Computed values

Q: What does PBEsol give for a (110)-oriented film of PdAu8 (approximately 12 Å thick, {100} in cubic notation, with platinum replacing the outermost gold)?
A: The average nearest-neighbor distance ⟨d_NN⟩ is 2.781 Å, the z_max − z_min of the atomic positions is 9.840 Å and the nearest-neighbour distance from a substitution site to the rest of the slab is 2.745 Å.

Task: estimate the r2SCAN-L result for an atomically thin sheet of monoclinic ZrSnS2Se2 [No. 12] (3 layers thick).
Answer: CBM depth below vacuum 6.04 eV

Q: What does PBEsol give for tetragonal YPd2Ge2 [No. 139]?
A: The computed electronic band gap is 0.00 eV.

Task: estimate the r2SCAN+D3(BJ)-ATM result for trigonal InGaGe2Te6 [No. 149].
Answer: mean atomic volume 31.2 A^3/atom